Calculated properties

Within PBE0, P at the Si position (P_Si) (next to 3 Si and 1 Sn) in SnSi3 [R3m] (in-plane biaxial strain of +3%, (0001) orientation (pseudocubic {111}), 1-in-21 substitution) is found to have a computed largest spacing between adjacent energy levels near the Fermi level of 0.426 eV and a computed E_gap (HOMO-LUMO) of 0.000 eV.

GaAsP2 [Cm] was studied in PBE+D3(BJ), where its average spacing between adjacent layers equals 5.695 Å.

the L12 Fe3Pt (111) surface (film thickness 4.2 Å) was studied in r2SCAN meta-GGA, where its total magnetic moment per atom equals 2.45 μB per atom.

the SrAu2 (11-20) surface [P6/mmm] (film thickness 7.2 Å) was studied in r²SCAN+rVV10 (remark: doubtful: it includes the strain energy of another functional's geometry), where its surface formation energy equals 0.98 J/m2.

A neutral O vacancy (next to 1 P) in NbPO5 [P4/nmm] (28-atom cell, from the pure elements) was studied in WC (remark: doubtful: it includes the strain energy of another functional's geometry), where its formation energy equals 4.60 eV.

Bi at the Ge position (Bi_Ge) in phenacite-type Ge3N4 (on 1 of 12 sublattice sites) was studied in PBEsol+D3(BJ) (remark: doubtful: it includes the strain energy of another functional's geometry), where its substitutional energy equals 4.52 eV.

the InAlAsSb (11-20) surface [R3m] (film thickness 8.7 Å) was studied in HSEsol, where its valence band maximum below the vacuum level equals 5.37 eV.

CaSnTe2 [P4/mmm] was studied in DFT (PBEsol) (remark: doubtful), where its ΔE_mix vs. Fm-3m SnTe and Fm-3m CaTe equals 21.41 meV/atom.

the Ta2Co (101) surface [I4/mcm] (film thickness 5.8 Å) was studied in r2SCAN meta-GGA (remark: doubtful: it includes the strain energy of another functional's geometry), where its surface formation energy equals 3.03 J/m2.

A neutral Mg-site vacancy (V_Mg) (site 2 of 2) in Mg3ZnO4 [R-3m] (32 atoms per supercell) was studied in DFT-LDA, where its net spin magnetic moment per cell equals 0.000 μB and its maximum local spin moment equals 0.000 μB.

Within rVV10, InSe [P-1] is found to have a cell volume per atom of 27.9 Å³/atom.

Ga2SeS [P-3m1] was studied in PBE+D3(BJ), where its lattice parameter a equals 3.693 Å and its unit-cell parameter c equals 15.69 Å.